crystal & symmetry & lab value & theory & Reuss bulk modulus at 300 K from a machine-learning interatomic potential [GPa] \\
\hline
TbLaO$_{3}$ & P3m1 & - & a learned potential, Reuss's bound at 300 K, on a structure that the potential relaxed and DFT didn't & 122.4 \\
MoLi$_{4}$O$_{5}$ & P$\bar{1}$ & - & a learned potential, Reuss's bound at 300 K, on a structure that the potential relaxed and DFT didn't & 72.3 \\
Zn$_{5}$Ag$_{4}$Mo & P4/mmm & - & a learned potential, Reuss's bound at 300 K, on a structure that the potential relaxed and DFT didn't & 111.8 \\
CuAl2SiP4 & I-42m & - & a learned potential, Reuss's bound at 300 K, on a structure that the potential relaxed and DFT didn't & 96.2 \\
Y$_{2}$CI & P6$_{3}$/mmc & - & PET-OMAD, Reuss's bound at 300 K (on a structure that the potential relaxed and DFT didn't) & 64 \\
Ti3Mo2Ga3H & P63/mcm & - & a learned potential, Reuss's bound at 300 K, on a structure that the potential relaxed and DFT didn't & 155.4 \\
Ba2ZnBi2 & Ibam & - & PET-OMAD, Reuss's bound at 300 K (on a structure that the potential relaxed and DFT didn't) & 26 \\
Zn$_{3}$PdPrCa & Cm & - & a learned potential, Reuss's bound at 300 K, on a structure that the potential relaxed and DFT didn't & 58.7 \\
PrRuC2 & Amm2 & - & PET-OMat, Reuss's bound at 300 K (on a structure that the potential relaxed and DFT didn't) & 168 \\
HgAuYb & P$\bar{6}$2m & - & PET-OMat, Reuss's bound at 300 K, on a structure that the potential relaxed and DFT didn't & 95.3 \\
Sn$_{2}$AlHo$_{2}$ & P4/mbm & - & a learned potential, Reuss's bound at 300 K, on a structure that the potential relaxed and DFT didn't & 64.3 \\
Sc3Zr3OsSn2 & P-62m & - & a learned potential, Reuss's bound at 300 K, on a structure that the potential relaxed and DFT didn't & 88.5 \\
PbSrBa & Pnma & - & a learned potential, Reuss's bound at 300 K, on a structure that the potential relaxed and DFT didn't & 25.4 \\
Pd$_{3}$Ba$_{2}$Ge$_{5}$ & Ibam & - & a learned potential, Reuss's bound at 300 K, on a structure that the potential relaxed and DFT didn't & 76.6 \\
Rh$_{3}$La$_{4}$ & I$\bar{4}$3d & - & a learned potential, Reuss's bound at 300 K, on a structure that the potential relaxed and DFT didn't & 67.1 \\
Nb2BN & Cmcm & - & PET-OMAD, Reuss's bound at 300 K (on a structure that the potential relaxed and DFT didn't) & 257 \\
GdMo2Al4 & I4/mmm & - & a learned potential, Reuss's bound at 300 K, on a structure that the potential relaxed and DFT didn't & 132.7 \\
GaPd$_{2}$Y & Pnma & - & a learned potential, Reuss's bound at 300 K, on a structure that the potential relaxed and DFT didn't & 113.6 \\
Ni$_{2}$Co$_{7}$Gd$_{3}$B$_{6}$ & Cmmm & - & a learned potential, Reuss's bound at 300 K, on a structure that the potential relaxed and DFT didn't & 188.7 \\
AlAuCa & Pnma & - & a learned potential, Reuss's bound at 300 K, on a structure that the potential relaxed and DFT didn't & 71.2 \\
Rh$_{2}$Te$_{3}$ & R$\bar{3}$ & - & PET-OMAD, Reuss's bound at 300 K (on a structure that the potential relaxed and DFT didn't) & 54 \\
HgZr$_{2}$C & P6$_{3}$/mmc & - & a learned potential, Reuss's bound at 300 K, on a structure that the potential relaxed and DFT didn't & 129.2 \\
Rh$_{7}$Ca$_{4}$P$_{6}$ & Im$\bar{3}$m & - & a learned potential, Reuss's bound at 300 K, on a structure that the potential relaxed and DFT didn't & 129.2 \\
PdPt4Cd4 & I4/mmm & - & a learned potential, Reuss's bound at 300 K, on a structure that the potential relaxed and DFT didn't & 158.2 \\
Hg$_{2}$Au$_{5}$MgPr$_{2}$ & R$\bar{3}$m & - & a learned potential, Reuss's bound at 300 K, on a structure that the potential relaxed and DFT didn't & 90.8 \\
AlB2-type ZrB$_{2}$ & - & bulk modulus 215 GPa (AlB2 type) & a learned potential, Reuss's bound at 300 K, on a structure that the potential relaxed and DFT didn't & 243.3 \\
AlAu$_{4}$ & P2$_{1}$3 & - & a learned potential, Reuss's bound at 300 K, on a structure that the potential relaxed and DFT didn't & 156.4 \\
Tl$_{4}$Te$_{3}$ & I$\bar{4}$3d & - & a learned potential, Reuss's bound at 300 K, on a structure that the potential relaxed and DFT didn't & 32.1 \\
LuBa$_{2}$NaSi$_{2}$O$_{8}$ & C2/c & - & a learned potential, Reuss's bound at 300 K, on a structure that the potential relaxed and DFT didn't & 81.8 \\
Tc$_{2}$Y$_{3}$Si$_{3}$ & Cmcm & - & PET-OMAD, Reuss's bound at 300 K, on a structure that the potential relaxed and DFT didn't & 114 \\
Y$_{4}$Ge$_{3}$ & I$\bar{4}$3d & - & a learned potential, Reuss's bound at 300 K, on a structure that the potential relaxed and DFT didn't & 73.3 \\
SnNb$_{4}$B$_{2}$S & P$\bar{6}$m2 & - & PET-OMAD, Reuss's bound at 300 K (on a structure that the potential relaxed and DFT didn't) & 151 \\